DFT results

PBEsol on HSE06 bands + SOC run on ordered Ga₀.₅Al₀.₅N in P3m1, +2.4% biaxial strain parallel to (101̄0) finished: electron mobility at 300 K (mean over directions) = 1271 cm²/(V s), electron mobility at 300 K (in the strained plane, on average) = 1291 cm²/(V s), electron mobility at 300 K (normal to the strained plane) = 1231 cm²/(V s), hole mobility at 300 K (mean over directions) = 97.24 cm²/(V s), hole mobility at 300 K (in the strained plane, on average) = 38.79 cm²/(V s), hole mobility at 300 K (normal to the strained plane) = 214.2 cm²/(V s) [experiment: Ga0.5Al0.5N (alloy, P63mc): electron mobility 74 cm²/(V s) (film, 4.4e+18 carriers per cm³, n-type, Si-In co-doped); Ga0.5Al0.5N (alloy, wurtzite, P63mc): hole mobility 2.7 cm²/(V s) (film, 2.2e+17 carriers per cm³, p-type, Mg-doped, on AlN/sapphire template)]
HSE06 run on SnTaNbO₆ in Cm, -1% biaxial strain parallel to (001) finished: calculated smallest direct gap = 3.971 eV, energy relative to the unstrained cell = 1.506 meV/atom, mean in-plane stress, positive in tension = -1.644 GPa
r²SCAN+SOC run on Zr₃TiBi₂Sb₂ in P3m1 finished: formation energy = -0.5 eV per atom
GGA-PBEsol run on Li₂TiTeO₆ in R3 finished: elastic Debye temperature = 426.2 K
HSE06+D3 run on AlSCl in P1̄ finished: lattice constant a = 13.94 Å, lattice constant b = 3.651 Å, lattice constant c = 6.617 Å, density = 2.065 g/cm³, mean distance to the nearest neighbour = 2.154 Å, mean distance from S to its 3 nearest neighbours = 2.294 Å [experiment: AlSCl (orthorhombic): density 1.87 g/cm³]
mBEEF run on Co2N in Pnnm, +1.6% biaxial strain in the (001) plane finished: density of states within about 0.2 eV of the Fermi level = 0.749 states/eV per atom, energy relative to the unstrained cell = 6.037 meV/atom, mean in-plane stress, positive in tension = 6.691 GPa
r²SCAN run on TiNiSi₂ in P4/nmm finished: bulk modulus = 141 GPa
HSE06 run on Lu₂In in P6₃/mmc, constrained to the Y₂In lattice (remark: without LO-TO splitting) finished: highest zone-center phonon frequency = 127 cm⁻¹
r²SCAN run on Cs2TeF4Br2 in I4/mmm finished: density = 3.663 g/cm³, mean distance to the nearest neighbour = 2.429 Å, lattice constant a = 7.675 Å, lattice constant c = 9.686 Å, mean distance from Cs to its 4 nearest neighbours = 3.003 Å
HSE06 run on TaAu₄ in I4/m finished: volume = 17 Å³ per atom
r²SCAN run on bismite (Bi₂O₃) finished: lowest optical phonon at the zone centre (negative if imaginary) = 37.73 cm⁻¹, mean electronic relative permittivity = 5.918, long-wavelength refractive index (mean over directions) = 2.433 [experiment: refractive index 2.42 (α (bismite), at 589 nm)]
r²SCAN run on In₄Ga₂P₃Sb₃ in Pmm2 finished: volume = 28 Å³ per atom
MACE-MPA-0 (machine-learned potential) run on Ti2CuNi3Al2 in P-4m2 finished: bulk modulus = 150 GPa
r²SCAN run on CdIn₄P₄Se in R3m (remark: without LO-TO splitting) finished: highest zone-center phonon frequency = 327 cm⁻¹
r²SCAN+D3(BJ) run on TiMoS₃Se in P3m1, +2.25% [112̄0] uniaxial strain, lateral dimensions fixed finished: density of states within about 0.2 eV of the Fermi level = 0.374 states/eV per atom, energy relative to the unstrained cell = 5.314 meV/atom, uniaxial stress, positive in tension = 3.844 GPa
HSE06 run on Zn6SeSTe4 in I222, -0.8% biaxial strain in the (010) plane finished: volume = 24 Å³ per atom